Crystal	System	Functional	Remark	O 1s binding energy shift without final-state effects, relative to the O average in the defect-free film [eV]	Defect-induced initial-state shift in the O 1s binding energy of the same atom [eV]
a-InGaZnO4 obtained at a quenching rate of 3 K ps⁻¹	O atom (bonded to 1 In, 1 Ga and 1 Zn; 3.33 Å from the defect) at an O vacancy holding one H (charge -1; as H on metal; the missing O was bonded to 2 In and 1 Zn; nearest metals Zn at 1.4 Å, Ga at 1.5 Å, In at 2.4 Å, Zn at 2.9 Å and Zn at 3.5 Å)	DFT (r2SCAN)	not checked against measurements; a learned potential made the glass; metals trap two of the electrons, and in HSE06 such forms are almost never as stable as charge +1; without the cell's charged background, about 0.2 eV higher per unit of positive charge; with the core hole its sign may differ	-0.26	-0.11